With PBEsol, we obtain for zinc-blende-type ZnO alloyed with Sc, with cation-site fractions of 8.33% Sc and 4.17% compensating vacancies (0 GPa, Zn42Sc4O48 quasirandom supercell, single configuration) (remark: not checked against measurements) an energy above the wurtzite phase of 11.2 meV per formula unit.
Calculations on B3 (zinc blende) ZnO containing 4.17 at.% substitutional Li (cation-site basis) and 2.08% compensating V_O (O-site basis) (0 GPa, Zn46Li2O47 quasirandom supercell, single configuration) with PBEsol (remark: not checked against measurements) yield an energy above the wurtzite phase of 14.1 meV per formula unit.
Calculations on zinc blende ZnO with La on 12.5% of the cation sites and compensating vacancies on 6.25% of the cation sites (stress-free, one quasi-random Zn39La6O48 cell) with HSE06 on r2SCAN+rVV10 geometries (remark: not checked against measurements) yield an energy above the wurtzite phase of 32.4 meV per formula unit.
Calculations on Na-Y codoped zincblende ZnO with 4.17% and 4.17% of the cations replaced, respectively (0 GPa, Zn44Na2Y2O48 quasirandom supercell, single configuration) with LDA (remark: not checked against measurements) yield an energy above the wurtzite phase of 28.8 meV per formula unit.
Calculations on GaN:Li,Si (2.08 and 4.17 cat%, respectively), layered hexagonal structure with the layers fixed flat (0 GPa, Ga45Si2LiN48 quasirandom supercell, single configuration) with PBEsol (remark: not checked against measurements) yield an energy above the wurtzite phase of 446.2 meV per formula unit.
Calculations on Sr-Ge codoped zincblende GaN with 12.5% and 12.5% of the cations replaced, respectively (0 GPa, Ga36Sr6Ge6N48 quasirandom supercell, single configuration) with LDA (remark: not checked against measurements) yield an energy above the wurtzite phase of 3.3 meV per formula unit.
Calculations on GaN:Be,Hf (16.7 and 16.7 cat%, respectively), layered hexagonal structure with the layers fixed flat (0 GPa, Ga32Be8Hf8N48 quasirandom supercell, single configuration) with HSE06 on r2SCAN+rVV10 geometries (remark: not checked against measurements) yield an energy above the wurtzite phase of 291.7 meV per formula unit.
Calculations on Cd-substituted ZnS in the layered hexagonal phase, kept flat, with Cd at 8.33% cation-site occupancy (0 GPa, Zn44Cd4S48 quasirandom supercell, single configuration) with LDA (remark: not checked against measurements) yield an energy above the wurtzite phase of 346.6 meV per formula unit.